Calculated properties

| crystal | space group | theory | density of states within about 0.2 eV of the Fermi level [states/eV per atom] | mean Fermi velocity [10⁵ m/s] | spin polarisation near the Fermi level [%] | largest spin moment on one atom [μB] |
|---|---|---|---|---|---|---|
| NPr | Fm3̄m, cubic | DFT-LDA | 3.377 | 0.426 | 99.23 | 2.273 |